Simulation summary

Ba2PtAs2 [C2/m] | PET-OMat-S (machine-learned potential) | lowest optical phonon at the zone centre (negative if imaginary): 45.00 cm⁻¹
Al6As5Sb [Pm, monoclinic], neutral antimony-on-arsenic antisite (Sb_As) (site 5 of 5), calculated in a cell of 24 atoms | r²SCAN | mean outward shift of the defect site's first shell of neighbours: 0.124 Å | largest shift of a host atom: 0.141 Å
TaMnCoGa [F-43m, cubic] | r²SCAN | computed band gap: 0.19 eV
Zn3Ga2Se6 [R3, rhombohedral], neutral vacant zinc site (Va_Zn), supercell size: 44 atoms, reference: pure elements | r²SCAN+D4 | formation energy: 2.99 eV
PdF4 [Cmce, orthorhombic], sheet, 2-layer | r²SCAN+D3(BJ) | density of states within about 0.2 eV of the Fermi level: 0.447 states/eV per atom
CrSCl [P3m1], sheet, 1 layer | LDA (remark: doubtful) | ionization potential: 6.16 eV
4H-GeC [P63mc, hexagonal], neutral copper at an interstitial site (Cu_i), Ge-rich limit, 32-atom supercell | r²SCAN | formation energy: 6.12 eV
MgZrSn [P4/nmm] | r²SCAN+rVV10 | density of states within about 0.2 eV of the Fermi level: 0.429 states/eV per atom
RbAlS2(110) surface [Ama2, orthorhombic], 5.2 Å slab | HSE12+SOC | computed band gap: 3.91 eV
PdPt2NiGe2 [P3m1, trigonal], substitutional iridium on the platinum site (Ir_Pt) (next to 4 Ge, 3 Pd and 3 Pt), site fraction 1/12 | r²SCAN+SOC | substitution energy: 0.43 eV
YSc4GaN6 [P2/m, monoclinic], neutral vacant nitrogen site (Va_N) (site 1 of 4), calculated in a cell of 24 atoms | r²SCAN | computed widest gap near the Fermi level: 0.375 eV | computed gap between filled and empty levels: 0.000 eV
SrGeO3 [Pm-3m, cubic], substitutional tantalum on the strontium site (Ta_Sr), site fraction 1/8 | PBEsol | density of states within about 0.4 eV of the Fermi level: 0.056 states/eV per atom
Sc2Cu2In [P4/mbm], (100) surface, 10.7 Å film | r²SCAN | mean distance to the nearest neighbour: 2.628 Å | distance between the film's outermost nuclei: 9.261 Å | shortest distance between two atoms: 2.477 Å
Al4BN4P [Cm, monoclinic] | TM (remark: doubtful: it includes the strain energy of another functional's geometry) | formation energy: -0.86 eV per atom
TiNbRu2 [P4/mmm, tetragonal] | r²SCAN | density of states within about 0.4 eV of the Fermi level: 0.761 states/eV per atom
In5Te2Se2S [R3m] | SG4 | density of states within about 0.2 eV of the Fermi level: 0.419 states/eV per atom
Mg3Pt12Ge [P4/mmm, tetragonal], neutral vacant platinum site (Va_Pt) (site 3 of 5), calculated in a cell of 32 atoms | PBEsol | density of states within about 0.4 eV of the Fermi level: 0.681 states/eV per atom
InGaO3 II | DD-r²SCANH | computed widest gap near the Fermi level: 4.361 eV | computed gap between filled and empty levels: 4.361 eV [measured: InGaO3 (β-Ga2O3 type, C2/m): band gap 3.3 eV (approximate)]
delafossite CuGaO2, substitutional manganese on the copper site (Mn_Cu), 7.69% Mn-doped | PBEsol | net spin moment of the cell: 4.074 μB | largest spin moment on one atom: 3.444 μB
Fe4CoPt3 [I4/mmm, tetragonal] | PET-OMat-S (machine-learned potential) | formation energy: -0.17 eV per atom
HfPd9Sn2 [P4/mmm, tetragonal], neutral vacant palladium site (Va_Pd) (site 1 of 4), calculated in a cell of 24 atoms | r²SCAN | mean outward shift of the defect site's first shell of neighbours: -0.037 Å | largest shift of a host atom: 0.058 Å
BaI2O6 [C2/c, monoclinic], substitutional chlorine on the oxygen site (Cl_O) (site 3 of 3), site fraction 1/24 | r²SCAN+D4 | net spin moment of the cell: 1 μB | largest spin moment on one atom: 0.148 μB
Hf3Pd2NiGaAl2(010) surface [Amm2, orthorhombic], 6.1 Å slab | PBEsol | density of states within about 0.2 eV of the Fermi level: 0.924 states/eV per atom
CrRh(100) surface [Cmmm, orthorhombic], 8.6 Å slab | r²SCAN+rVV10 | work function: 4.85 eV